Computed values

VCo8 (I4/mmm), (110) surface, 15.7 Å film by MEAM (force field) → surface energy 2.20 J m⁻²
NbPd4(100) surface (I4/m, No. 87), t_film = 9.4 Å by vdW-DF3-opt2 (remark: doubtful: it includes the strain energy of another functional's geometry) → surface energy 2.30 J m⁻²
geikielite (MgTiO3) (R-3, No. 148), (10-11) facet, t_film = 8.3 Å by r2SCAN → surface energy 1.54 J m⁻²
Ba2YTaO6 (I4/m), (100) surface, 11.8 Å film by HSE06 → surface energy 1.13 J m⁻²
Y3Sn7(100) surface (Cmmm, No. 65), t_film = 4.4 Å by r2SCAN+rVV10 → surface energy 0.93 J m⁻²
LiBaBi(11-20) surface (P6_3/mmc, No. 194), t_film = 12.4 Å by revTPSS (remark: doubtful: it includes the strain energy of another functional's geometry) → surface energy 0.65 J m⁻²
Sc4Rh2Ga(0001) surface (R-3m, No. 166), t_film = 14.5 Å by LDA (remark: doubtful: it includes the strain energy of another functional's geometry) → surface energy 1.23 J m⁻²
MgRuNiAl(110) surface (F-43m, No. 216), t_film = 4.2 Å by SevenNet-l3i5 (machine-learned potential) → surface energy 1.41 J m⁻²
CaPb(110) surface (P4/mmm, No. 123), t_film = 5.0 Å by HSE06 (remark: doubtful: it includes the strain energy of another functional's geometry) → surface energy 0.47 J m⁻²
PdAuAg(100) surface (C2, No. 5), t_film = 9.2 Å by optB88-vdW (remark: doubtful: it includes the strain energy of another functional's geometry) → surface energy 1.20 J m⁻²
Heusler ScPd2In(110) surface (Fm-3m, No. 225), t_film = 6.9 Å by rVV10 → surface energy 1.33 J m⁻²
ordered MgZr0.5Ti0.5(110) surface (P4mm, No. 99), t_film = 8.4 Å by WC (remark: doubtful: it includes the strain energy of another functional's geometry) → surface energy 1.37 J m⁻²